First-principles data

HSE06@PBE gives cubic perovskite KNbO3 (-1.5% biaxial strain in the (110) plane) a calculated band gap Eg of 3.35 eV.
HSEsol predicts that PbZn5STe5 in P3m1, #156 has a calculated minimum direct band gap of 1.230 eV.
DFT (PBE) predicts that YScInN3 in I4mm, #107 (remark: doubtful) has a mean clamped-ion dielectric constant of 10.65 and a direction-averaged n(0) of 3.264.
rVV10 gives Cd3B2Pb3C2 in P-6m2, #187 a density of states within about 0.2 eV of the Fermi energy of 0.425 states/eV per atom.
DFT (PBE) gives W2CoGa in Fm-3m, #225 (on the lattice of Fe2CoGa) a spin polarization near EF of -50.13 %.
GW (G0W0@PBE) predicts that Al2SeS in R3m, #160 has a calculated minimum direct band gap of 3.574 eV.
DFT-LDA gives Sr2Br3I in P-6m2, #187 a CBM effective mass of 0.40 m_e.
DFT (r2SCAN) gives NbO2 in C2/m, #12 (-1.2% biaxial strain in the (100) plane) a first-shell Nb bond distance (max.) of 2.543 Å and a strain along the (100) plane normal of 1.259 %.
DFT (PBEsol) gives HfSnO4 in Cmmm, #65 (+1.6% biaxial strain in the (010) plane) an a-axis lattice constant of 6.882 Å, a unit-cell parameter b of 6.791 Å, a c-axis lattice parameter of 3.246 Å, a crystal density of 7.907 g/cm^3, an average nearest-neighbor distance of 2.086 Å and a minimum distance from Sn to its nearest neighbors of 2.091 Å.
MACE-MPA-0 (machine-learned potential) gives MnSe2 in Pa-3 (+3% biaxial strain in the (001) plane) (remark: not the ground state) a strain energy of 12.21 meV atom⁻¹ and an average in-plane stress (tensile positive) of 3.115 GPa.
SevenNet-l3i5 (machine-learned potential) predicts that TaSi2C3 in P3m1 has a bulk elastic modulus of 203 GPa.
In the lab, PdFe (CuAu (L1_0) type, ordered, P4/mmm) shows an ordered moment of 2.9 μB (for Fe, extrapolated to 0 K, neutron diffraction and magnetization). DFT (PBE) predicts that PdFe in Pm-3m (remark: not the ground state) has a density of states within about 0.2 eV of the Fermi energy of 1.454 states/eV per atom, a Fermi-surface average of vF of 2.812 10⁵ m/s, a spin polarization near EF of -82.32 % and a maximum spin magnetic moment on a single atom of 3.051 Bohr magnetons.